Calculated properties

DFT-HSE06 predicts that a (010) slab of Zn2Cd2MgS5 [Imm2] (slab thickness = 7.9 Å) has a VBM depth below vacuum of 6.68 eV.
PBEsol+DMFT predicts that ordered W0.75Mo0.25O2 [Cm] has a maximum dynamically screened moment of a d shell in the paramagnetic state of 0.053 μ_B and a largest instantaneous d-shell moment m_inst of 1.587 μ_B.
DFT-r2SCAN predicts that the point defect Zn_{Co} (site 1 of 2) in C14 Co2Ta [P63/mmc] (1/24 substitution) has a substitution energy of 0.17 eV.
DFT-PBEsol predicts that the (11-20) surface of Y2RhZn6 [P-3m1] (11.1 Å film) has a surface formation energy of 1.40 J/m2.